DFT results

[r2SCAN+U] LaMnF5 [C2/c]: electron density of states mass = 14 m_e, effective density of conduction states at 300 K = 1.4e+21 per cm³, distance to the next conduction band of its spin = 0.00 eV, hole mass = 30 m_e, hole density of states mass = 21 m_e, effective density of valence states at 300 K = 2.4e+21 per cm³
[DFT-r2SCAN] trigonal Ba4Cr2NbS9 [P321]: electron density of states mass = 4.8 m_e, effective density of conduction states at 300 K = 2.7e+20 per cm³, distance to the next conduction band of its spin = 0.00 eV, distance to the conduction bottom of the other spin = 0.02 eV, hole mass = 1.5 m_e, hole density of states mass = 1.8 m_e
[DFT-r2SCAN] K2EuNb5O15 [Pbam]: electron density of states mass = 12 m_e, effective density of conduction states at 300 K = 9.8e+20 per cm³, distance to the next conduction band of its spin = 0.00 eV, distance to the conduction bottom of the other spin = 1.73 eV, hole mass = 5.7 m_e, hole density of states mass = 7.2 m_e
[DFT-r2SCAN] orthorhombic AlBa5O11Ru2 [Pnma]: electron density of states mass = 16 m_e, effective density of conduction states at 300 K = 1.6e+21 per cm³, distance to the next conduction band of its spin = 0.00 eV, hole density of states mass = 16 m_e, effective density of valence states at 300 K = 1.6e+21 per cm³, distance to the next valence band of its spin = 0.00 eV
[r2SCAN+rVV10] monoclinic Cl6CsHTc [Cm]: electron density of states mass = 9.4 m_e, effective density of conduction states at 300 K = 7.2e+20 per cm³, distance to the next conduction band of its spin = 0.08 eV, hole mass = 6.3 m_e, hole density of states mass = 9.6 m_e, effective density of valence states at 300 K = 7.4e+20 per cm³
[r2SCAN+rVV10] rhombohedral Pb2S6SrU [R3]: electron density of states mass = 32 m_e, effective density of conduction states at 300 K = 4.5e+21 per cm³, distance to the next conduction band = 0.26 eV, hole mass = 3.4 m_e, hole density of states mass = 5.8 m_e, effective density of valence states at 300 K = 3.5e+20 per cm³
[r2SCAN+U] Rb3Zn2VF9 [P-3m1]: electron density of states mass = 0.31 m_e, effective density of conduction states at 300 K = 4.4e+18 per cm³, distance to the next conduction band of its spin = 2.04 eV, distance to the conduction bottom of the other spin = 0.14 eV, hole density of states mass = 39 m_e, effective density of valence states at 300 K = 6.1e+21 per cm³
[r2SCAN+rVV10] YOBr [P4/nmm]: electron density of states mass = 0.71 m_e, effective density of conduction states at 300 K = 1.5e+19 per cm³, distance to the next conduction band = 0.33 eV, hole mass = 1.7 m_e, hole density of states mass = 1.8 m_e, effective density of valence states at 300 K = 5.9e+19 per cm³
[r2SCAN+rVV10] tetragonal OPSbSr4 [I4mm]: electron density of states mass = 0.34 m_e, effective density of conduction states at 300 K = 5.1e+18 per cm³, distance to the next conduction band = 0.48 eV, hole mass = 0.51 m_e, hole density of states mass = 2.2 m_e, effective density of valence states at 300 K = 8.2e+19 per cm³
[DFT-r2SCAN] cubic IrSbZr [F-43m]: electron density of states mass = 0.95 m_e, effective density of conduction states at 300 K = 2.3e+19 per cm³, distance to the next conduction band = 0.11 eV, hole mass = 0.59 m_e, hole density of states mass = 2.2 m_e, effective density of valence states at 300 K = 8e+19 per cm³
[r2SCAN+rVV10] rhombohedral Cl8K3MgNa3 [R-3m]: electron density of states mass = 0.46 m_e, effective density of conduction states at 300 K = 7.7e+18 per cm³, distance to the next conduction band = 1.42 eV, hole mass = 5.6 m_e, hole density of states mass = 9.3 m_e, effective density of valence states at 300 K = 7.2e+20 per cm³
[r2SCAN+rVV10] monoclinic AgRbSe3 [C2/c]: electron density of states mass = 0.35 m_e, effective density of conduction states at 300 K = 5.1e+18 per cm³, distance to the next conduction band = 0.86 eV, hole mass = 0.86 m_e, hole density of states mass = 1.9 m_e, effective density of valence states at 300 K = 6.8e+19 per cm³
[r2SCAN+rVV10] orthorhombic Cs4O3S4V2 [Pnma]: electron density of states mass = 10 m_e, effective density of conduction states at 300 K = 8e+20 per cm³, distance to the next conduction band = 0.00 eV, hole mass = 2.1 m_e, hole density of states mass = 2.4 m_e, effective density of valence states at 300 K = 9.1e+19 per cm³
[r2SCAN+rVV10] monoclinic H9NO8P2 [P2_1/c]: electron density of states mass = 0.52 m_e, effective density of conduction states at 300 K = 9.3e+18 per cm³, distance to the next conduction band = 1.46 eV, hole mass = 44 m_e, hole density of states mass = 23 m_e, effective density of valence states at 300 K = 2.8e+21 per cm³
[r2SCAN+rVV10] Ca2TeI2 [P-3m1]: electron density of states mass = 1.4 m_e, effective density of conduction states at 300 K = 4.2e+19 per cm³, distance to the next conduction band = 1.33 eV, hole mass = 1.0 m_e, hole density of states mass = 2.2 m_e, effective density of valence states at 300 K = 8.2e+19 per cm³
[DFT-r2SCAN] cubic AuLaSn [F-43m]: electron density of states mass = 1.7 m_e, effective density of conduction states at 300 K = 5.7e+19 per cm³, distance to the next conduction band = 1.01 eV, hole mass = 0.41 m_e, hole density of states mass = 1.0 m_e, effective density of valence states at 300 K = 2.7e+19 per cm³
[DFT-r2SCAN] orthorhombic B4TbW [Pbam]: electron density of states mass = 1.6 m_e, effective density of conduction states at 300 K = 5.3e+19 per cm³, distance to the next conduction band = 0.12 eV, hole mass = 0.37 m_e, hole density of states mass = 1.2 m_e, effective density of valence states at 300 K = 3.3e+19 per cm³
[DFT-r2SCAN] cubic GePtZr [F-43m]: electron density of states mass = 2.4 m_e, effective density of conduction states at 300 K = 9.5e+19 per cm³, distance to the next conduction band = 0.42 eV, hole mass = 0.69 m_e, hole density of states mass = 2.5 m_e, effective density of valence states at 300 K = 9.7e+19 per cm³
[r2SCAN+U] cubic F6FeY [Fm-3m]: electron density of states mass = 35 m_e, effective density of conduction states at 300 K = 5.2e+21 per cm³, distance to the next conduction band of its spin = 0.00 eV, hole mass = 24 m_e, hole density of states mass = 28 m_e, effective density of valence states at 300 K = 3.7e+21 per cm³
[DFT-r2SCAN] Cs3RbTl2F6 [C2/m]: electron density of states mass = 0.64 m_e, effective density of conduction states at 300 K = 1.3e+19 per cm³, distance to the next conduction band = 0.20 eV, hole mass = 5.6 m_e, hole density of states mass = 9.6 m_e, effective density of valence states at 300 K = 7.5e+20 per cm³
[r2SCAN+rVV10] monoclinic Cl4F2K2Nb [C2/m]: electron density of states mass = 8.9 m_e, effective density of conduction states at 300 K = 6.6e+20 per cm³, distance to the next conduction band of its spin = 0.00 eV, hole density of states mass = 21 m_e, effective density of valence states at 300 K = 2.4e+21 per cm³, distance to the next valence band of its spin = 2.24 eV
[r2SCAN+rVV10] tetragonal BaRb2S7U2 [I4/mmm]: electron density of states mass = 12 m_e, effective density of conduction states at 300 K = 1.1e+21 per cm³, distance to the next conduction band of its spin = 0.00 eV, hole density of states mass = 27 m_e, effective density of valence states at 300 K = 3.5e+21 per cm³, distance to the next valence band of its spin = 0.00 eV
[r2SCAN+rVV10] rhombohedral C15H24CrN3 [R3]: electron density of states mass = 11 m_e, effective density of conduction states at 300 K = 8.6e+20 per cm³, distance to the next conduction band of its spin = 0.00 eV, distance to the conduction bottom of the other spin = 0.86 eV, hole mass = 40 m_e, hole density of states mass = 11 m_e
[r2SCAN+rVV10] orthorhombic BaBi2S4 [Cmcm]: electron density of states mass = 0.37 m_e, effective density of conduction states at 300 K = 5.7e+18 per cm³, distance to the next conduction band = 0.11 eV, hole mass = 0.88 m_e, hole density of states mass = 1.3 m_e, effective density of valence states at 300 K = 3.7e+19 per cm³